revTPSS predicts that Sc$_{2}$B (space group P$\bar{3}$m1) (remark: doubtful: it includes the strain energy of another functional's geometry) has a ΔH$_{f}$ of -0.01 eV/atom.
PET-OMat-S (machine-learned potential) predicts that Ca$_{2}$PtPd (space group P4/mmm) has a ΔH$_{f}$ of -0.76 eV/atom.
WC gives AgCuGa$_{2}$Te$_{2}$S$_{2}$ (space group C2) (remark: doubtful: it includes the strain energy of another functional's geometry) a ΔH$_{f}$ of -0.35 eV/atom.
SOGGA gives SrAgIBr$_{5}$ (space group P1) a ΔH$_{f}$ of -0.97 eV/atom.
HSE06+D3(BJ) predicts that TaTiMoS$_{6}$ (space group P3m1) has a ΔH$_{f}$ of -1.25 eV/atom.
mBEEF predicts that CaNiMnGe$_{2}$ (space group I$\bar{4}$m2) (remark: doubtful: it includes the strain energy of another functional's geometry) has a ΔH$_{f}$ of -0.49 eV/atom.
rVV10 predicts that In$_{2}$ZrN$_{2}$ (space group R$\bar{3}$m) has a ΔH$_{f}$ of -0.62 eV/atom.
PBEsol predicts that Ta2O3 (space group C2/c) has a ΔH$_{f}$ of -2.32 eV/atom.
HSE06 predicts that NaGaIn$_{2}$Br$_{6}$ (space group R$\bar{3}$) has a ΔH$_{f}$ of -0.99 eV/atom.
rev-vdW-DF2 predicts that Pt$_{3}$S$_{2}$Se$_{4}$ (space group P3m1) has a ΔH$_{f}$ of -0.42 eV/atom.
r2SCAN predicts that Sc2Se (space group P63/mmc) has a ΔH$_{f}$ of -1.13 eV/atom.
PBEsol gives CuGePTe (space group R3m) a ΔH$_{f}$ of 0.02 eV/atom.